First-principles data

When CdHgMgS$_3$ (space group P3m1) is calculated with DFT (LDA), the calculated smallest direct gap is 0.694 eV.

We ran DFT-PBEsol on Hg$_2$Cd$_2$MgTe$_5$ (space group Imm2) and found that its calculated smallest direct gap is 0.283 eV.

When K$_4$CuAgSbBi (space group Cm) (+0.5% [001] uniaxial strain) is calculated with GW (G0W0 from r2SCAN), the calculated smallest direct gap is 1.967 eV.

When C$_4$OS$_5$ (space group Pc) (under an applied pressure of 8 GPa) is calculated with HSE12s, the calculated smallest direct gap is 1.934 eV and the hole mass (harmonic mean over directions) is 1.113 m_e.